At the scalar-relativistic r²SCAN level, a neutral S atom interacting with a neutral Sb atom in vacuum (lowest of the calculated electronic states) shows a highest occupied orbital energy (2 Å apart) of -4.36 eV and a highest occupied orbital energy (2.2 Å apart) of -4.76 eV.